gaseous NiF(iPr-amd), name: (N,N'-diisopropylacetamidinato)fluoronickel
functional: G0W0@ωB97X-D3(BJ)//ωB97X-D3(BJ)
remark: not checked against measurements
electron binding energy of occupied level 1, numbered downward from the highest with degenerate levels taken together: 8.1 eV
electron binding energy of occupied level 2, numbered downward from the highest with degenerate levels taken together: 9.4 eV
electron binding energy of occupied level 3, numbered downward from the highest with degenerate levels taken together: 10.3 eV
electron binding energy of occupied level 4, numbered downward from the highest with degenerate levels taken together: 10.6 eV
electron binding energy of occupied level 5, numbered downward from the highest with degenerate levels taken together: 10.7 eV
electron binding energy of occupied level 6, numbered downward from the highest with degenerate levels taken together: 10.9 eV

gaseous RhH(PF3)2, name: hydridobis(trifluorophosphine)rhodium
functional: G0W0@ωB97X-D3(BJ)//ωB97X-D3(BJ)
remark: not checked against measurements
electron binding energy of occupied level 1, numbered downward from the highest with degenerate levels taken together: 8.7 eV
electron binding energy of occupied level 2, numbered downward from the highest with degenerate levels taken together: 9.1 eV
electron binding energy of occupied level 3, numbered downward from the highest with degenerate levels taken together: 9.3 eV
electron binding energy of occupied level 4, numbered downward from the highest with degenerate levels taken together: 10.3 eV
electron binding energy of occupied level 5, numbered downward from the highest with degenerate levels taken together: 12.8 eV
electron binding energy of occupied level 6, numbered downward from the highest with degenerate levels taken together: 12.9 eV

gaseous AlH(iBu), name: hydrido(isobutyl)aluminium
functional: G0W0@ωB97X-D3(BJ)//ωB97X-D3(BJ)
remark: not checked against measurements
electron binding energy of occupied level 1, numbered downward from the highest with degenerate levels taken together: 7.4 eV
electron binding energy of occupied level 2, numbered downward from the highest with degenerate levels taken together: 9.8 eV
electron binding energy of occupied level 3, numbered downward from the highest with degenerate levels taken together: 10.3 eV
electron binding energy of occupied level 4, numbered downward from the highest with degenerate levels taken together: 11.8 eV
electron binding energy of occupied level 5, numbered downward from the highest with degenerate levels taken together: 12.4 eV
electron binding energy of occupied level 6, numbered downward from the highest with degenerate levels taken together: 12.9 eV

gaseous AsH2I, name: iodoarsine
functional: G0W0@ωB97X-D3(BJ)//ωB97X-D3(BJ)
electron binding energy of occupied level 1, numbered downward from the highest with degenerate levels taken together: 9.4 eV
electron binding energy of occupied level 2, numbered downward from the highest with degenerate levels taken together: 9.8 eV
electron binding energy of occupied level 3, numbered downward from the highest with degenerate levels taken together: 11.0 eV
electron binding energy of occupied level 4, numbered downward from the highest with degenerate levels taken together: 12.5 eV
electron binding energy of occupied level 5, numbered downward from the highest with degenerate levels taken together: 13.6 eV
electron binding energy of occupied level 6, numbered downward from the highest with degenerate levels taken together: 19.6 eV

gaseous P(OMe), name: methoxophosphorus
functional: G0W0@ωB97X-D3(BJ)//ωB97X-D3(BJ)
remark: not checked against measurements
electron binding energy of occupied level 1, numbered downward from the highest with degenerate levels taken together: 8.4 eV
electron binding energy of occupied level 2, numbered downward from the highest with degenerate levels taken together: 9.0 eV
electron binding energy of occupied level 3, numbered downward from the highest with degenerate levels taken together: 12.0 eV
electron binding energy of occupied level 4, numbered downward from the highest with degenerate levels taken together: 12.1 eV
electron binding energy of occupied level 5, numbered downward from the highest with degenerate levels taken together: 12.8 eV
electron binding energy of occupied level 6, numbered downward from the highest with degenerate levels taken together: 14.0 eV

gaseous WI3, name: tungsten triiodide
functional: G0W0@ωB97X-D3(BJ)//ωB97X-D3(BJ)
remark: not checked against measurements
electron binding energy of occupied level 1, numbered downward from the highest with degenerate levels taken together: 7.9 eV
electron binding energy of occupied level 2, numbered downward from the highest with degenerate levels taken together: 9.0 eV
electron binding energy of occupied level 3, numbered downward from the highest with degenerate levels taken together: 9.8 eV
electron binding energy of occupied level 4, numbered downward from the highest with degenerate levels taken together: 10.3 eV
electron binding energy of occupied level 5, numbered downward from the highest with degenerate levels taken together: 10.3 eV
electron binding energy of occupied level 6, numbered downward from the highest with degenerate levels taken together: 10.6 eV

gaseous Ge(SiMe3)Cl3, name: trichloro(trimethylsilyl)germane
functional: G0W0@ωB97X-D3(BJ)//ωB97X-D3(BJ)
electron binding energy of occupied level 1, numbered downward from the highest with degenerate levels taken together: 10.2 eV
electron binding energy of occupied level 2, numbered downward from the highest with degenerate levels taken together: 11.5 eV
electron binding energy of occupied level 3, numbered downward from the highest with degenerate levels taken together: 11.8 eV
electron binding energy of occupied level 4, numbered downward from the highest with degenerate levels taken together: 12.1 eV
electron binding energy of occupied level 5, numbered downward from the highest with degenerate levels taken together: 12.8 eV
electron binding energy of occupied level 6, numbered downward from the highest with degenerate levels taken together: 13.7 eV

gaseous AlMe2(StBu), name: (tert-butanethiolato)dimethylaluminium
functional: G0W0@ωB97X-D3(BJ)//ωB97X-D3(BJ)
electron binding energy of occupied level 1, numbered downward from the highest with degenerate levels taken together: 9.0 eV

gaseous Nb(NtBu)F, name: (tert-butylimido)fluoroniobium
functional: G0W0@ωB97X-D3(BJ)//ωB97X-D3(BJ)
remark: not checked against measurements
electron binding energy of occupied level 1, numbered downward from the highest with degenerate levels taken together: 7.2 eV
electron binding energy of occupied level 2, numbered downward from the highest with degenerate levels taken together: 7.4 eV
electron binding energy of occupied level 3, numbered downward from the highest with degenerate levels taken together: 9.5 eV
electron binding energy of occupied level 4, numbered downward from the highest with degenerate levels taken together: 9.7 eV
electron binding energy of occupied level 5, numbered downward from the highest with degenerate levels taken together: 12.2 eV
electron binding energy of occupied level 6, numbered downward from the highest with degenerate levels taken together: 12.3 eV

gaseous SnH2F, name: fluorodihydridotin
functional: G0W0@ωB97X-D3(BJ)//ωB97X-D3(BJ)
remark: not checked against measurements
electron binding energy of occupied level 1, numbered downward from the highest with degenerate levels taken together: 9.2 eV
electron binding energy of occupied level 2, numbered downward from the highest with degenerate levels taken together: 11.9 eV
electron binding energy of occupied level 3, numbered downward from the highest with degenerate levels taken together: 12.4 eV
electron binding energy of occupied level 4, numbered downward from the highest with degenerate levels taken together: 13.8 eV
electron binding energy of occupied level 5, numbered downward from the highest with degenerate levels taken together: 13.9 eV
electron binding energy of occupied level 6, numbered downward from the highest with degenerate levels taken together: 14.2 eV

gaseous TeH(OMe), name: hydrido(methoxo)tellurium
functional: G0W0@ωB97X-D3(BJ)//ωB97X-D3(BJ)
electron binding energy of occupied level 1, numbered downward from the highest with degenerate levels taken together: 8.5 eV

gaseous Ru(CO)4(OH2), name: aquatetracarbonylruthenium
functional: G0W0@ωB97X-D3(BJ)//ωB97X-D3(BJ)
remark: not checked against measurements
electron binding energy of occupied level 1, numbered downward from the highest with degenerate levels taken together: 7.9 eV
electron binding energy of occupied level 2, numbered downward from the highest with degenerate levels taken together: 9.7 eV
electron binding energy of occupied level 3, numbered downward from the highest with degenerate levels taken together: 14.4 eV
electron binding energy of occupied level 4, numbered downward from the highest with degenerate levels taken together: 14.7 eV
electron binding energy of occupied level 5, numbered downward from the highest with degenerate levels taken together: 15.4 eV
electron binding energy of occupied level 6, numbered downward from the highest with degenerate levels taken together: 15.8 eV

gaseous Al(iPr)Cl2, name: dichloro(isopropyl)aluminium
functional: G0W0@ωB97X-D3(BJ)//ωB97X-D3(BJ)
electron binding energy of occupied level 1, numbered downward from the highest with degenerate levels taken together: 10.3 eV

gaseous Ru(NH2), name: amidoruthenium
functional: G0W0@ωB97X-D3(BJ)//ωB97X-D3(BJ)
remark: not checked against measurements
electron binding energy of occupied level 1, numbered downward from the highest with degenerate levels taken together: 7.1 eV
electron binding energy of occupied level 2, numbered downward from the highest with degenerate levels taken together: 7.4 eV
electron binding energy of occupied level 3, numbered downward from the highest with degenerate levels taken together: 7.4 eV
electron binding energy of occupied level 4, numbered downward from the highest with degenerate levels taken together: 8.4 eV
electron binding energy of occupied level 5, numbered downward from the highest with degenerate levels taken together: 8.7 eV
electron binding energy of occupied level 6, numbered downward from the highest with degenerate levels taken together: 9.2 eV

gaseous HNMe2, name: dimethylamine
functional: G0W0@ωB97X-D3(BJ)//ωB97X-D3(BJ)
electron binding energy of occupied level 1, numbered downward from the highest with degenerate levels taken together: 9.1 eV
electron binding energy of occupied level 2, numbered downward from the highest with degenerate levels taken together: 13.2 eV
electron binding energy of occupied level 3, numbered downward from the highest with degenerate levels taken together: 13.3 eV
electron binding energy of occupied level 4, numbered downward from the highest with degenerate levels taken together: 14.0 eV
electron binding energy of occupied level 5, numbered downward from the highest with degenerate levels taken together: 15.2 eV
electron binding energy of occupied level 6, numbered downward from the highest with degenerate levels taken together: 15.6 eV

gaseous In(CH2tBu)Cl2, name: dichloro(neopentyl)indium
functional: G0W0@ωB97X-D3(BJ)//ωB97X-D3(BJ)
electron binding energy of occupied level 1, numbered downward from the highest with degenerate levels taken together: 10.2 eV

gaseous MoO2S, name: dioxosulfidomolybdenum
functional: G0W0@ωB97X-D3(BJ)//ωB97X-D3(BJ)
remark: not checked against measurements
electron binding energy of occupied level 1, numbered downward from the highest with degenerate levels taken together: 9.9 eV
electron binding energy of occupied level 2, numbered downward from the highest with degenerate levels taken together: 10.4 eV
electron binding energy of occupied level 3, numbered downward from the highest with degenerate levels taken together: 11.3 eV
electron binding energy of occupied level 4, numbered downward from the highest with degenerate levels taken together: 11.7 eV
electron binding energy of occupied level 5, numbered downward from the highest with degenerate levels taken together: 13.2 eV
electron binding energy of occupied level 6, numbered downward from the highest with degenerate levels taken together: 13.4 eV

gaseous Si(OH)2(OEt)2, name: diethoxydihydroxysilane
functional: G0W0@ωB97X-D3(BJ)//ωB97X-D3(BJ)
electron binding energy of occupied level 1, numbered downward from the highest with degenerate levels taken together: 10.8 eV
electron binding energy of occupied level 2, numbered downward from the highest with degenerate levels taken together: 11.0 eV
electron binding energy of occupied level 3, numbered downward from the highest with degenerate levels taken together: 11.6 eV
electron binding energy of occupied level 4, numbered downward from the highest with degenerate levels taken together: 12.6 eV
electron binding energy of occupied level 5, numbered downward from the highest with degenerate levels taken together: 13.3 eV
electron binding energy of occupied level 6, numbered downward from the highest with degenerate levels taken together: 13.4 eV

gaseous InF3(C2H4), name: (ethylene)trifluoroindium
functional: G0W0@ωB97X-D3(BJ)//ωB97X-D3(BJ)
electron binding energy of occupied level 1, numbered downward from the highest with degenerate levels taken together: 12.6 eV

gaseous CoHF, name: fluorohydridocobalt
functional: G0W0@ωB97X-D3(BJ)//ωB97X-D3(BJ)
remark: not checked against measurements
electron binding energy of occupied level 1, numbered downward from the highest with degenerate levels taken together: 11.5 eV
electron binding energy of occupied level 2, numbered downward from the highest with degenerate levels taken together: 11.7 eV
electron binding energy of occupied level 3, numbered downward from the highest with degenerate levels taken together: 11.8 eV
electron binding energy of occupied level 4, numbered downward from the highest with degenerate levels taken together: 13.2 eV
electron binding energy of occupied level 5, numbered downward from the highest with degenerate levels taken together: 14.0 eV
electron binding energy of occupied level 6, numbered downward from the highest with degenerate levels taken together: 14.5 eV

gaseous Bi(SH)3, name: tris(sulfanyl)bismuth
functional: G0W0@ωB97X-D3(BJ)//ωB97X-D3(BJ)
electron binding energy of occupied level 1, numbered downward from the highest with degenerate levels taken together: 9.2 eV